Computed values

At the r2SCAN+D3(BJ) level, a sheet of TiBi (space group P4/nmm) (2 layers) shows a work function Φ of 4.34 eV.